Q: What does rev-vdW-DF2 give for the reaction Si2Cl6* → SiCl2SiCl3* + Cl* on Ni/Si-terminated NiSi(111) precovered with 0.6 iPr-dad per nm² (1.54 nm² cell, iPr-dad: 1,4-diisopropyl-1,4-diazabutadiene)?
A: The silicon-chlorine distance in the activated complex (bond being broken) is 2.20 angstrom, the absolute value of the transition-state imaginary frequency, frozen slab is 123 1/cm, the net Bader charge on the adsorbate in the activated complex is -0.39 e and the ZPE correction to Ea,fwd is -0.03 eV.

Task: estimate the rev-vdW-DF2 result for the fragmentation of adsorbed Si2Cl6 into adsorbed SiCl2SiCl3 and one chlorine adatom on the Si-terminated (111) face of C54 TiSi2 precovered with bromine at an areal density of 8.8 atoms/nm² (surface cell area 1.36 nm²) (remark: the layer has a lower arrangement that the search missed; the barrier may be too high, as the path starts above the reactants' lowest state; the surface itself rearranges; counts from the reactant's rearranged layer; the top may be too high, as its layer is in a higher form than the reactant's; the search may have missed a lower arrangement of the layer; may include a further rebuilding of the surface; the layer is metastable; the barrier may be too low, as DFT didn't follow the whole path).
Answer: silicon-chlorine distance in the activated complex (bond being broken) 3.10 angstrom, absolute value of the transition-state imaginary frequency, frozen slab 27 1/cm, net Bader charge on the adsorbate in the activated complex -0.69 e and ZPE correction to Ea,fwd -0.03 eV

Q: What does rev-vdW-DF2 give for the elementary step SiCl3OC(CH3)(CHC(CH3)(O))* → SiCl2OC(CH3)(CHC(CH3)(O))* + Cl* over the Co/Si-terminated CoSi2(110) slab (remark: DFT didn't follow the whole path)?
A: The silicon-chlorine distance in the activated complex (bond being broken) is 2.09 angstrom, the absolute value of the transition-state imaginary frequency, frozen slab is 106 1/cm, the net Bader charge on the adsorbate in the activated complex is -1.75 e and the ZPE correction to Ea,fwd is -0.02 eV.

Task: estimate the rev-vdW-DF2 result for the reaction SiH3Cl* → SiH3* + Cl* on Co/Si-terminated CoSi(100) precovered with 3.2 Me-amd per nm² (1.56 nm² cell, Me-amd: N,N'-dimethylacetamidinate) (remark: the layer has a lower arrangement that the search missed).
Answer: silicon-chlorine distance in the activated complex (bond being broken) 2.91 angstrom, absolute value of the transition-state imaginary frequency, frozen slab 393 1/cm, net Bader charge on the adsorbate in the activated complex -0.58 e and ZPE correction to Ea,fwd -0.06 eV